DFT results

## Ru substituting for Al at the Σ5 (210)[001] symmetric tilt grain boundary in CsCl-type NiAl, 2.73 solute atoms per nm²
r²SCAN results
shortest Ru-Ni distance: 2.58 Å
shortest Ru-Al distance: 2.60 Å
Bader charge of the Ru solute: -1.57 e
expansion normal to the boundary, relative to the clean one: -0.05 Å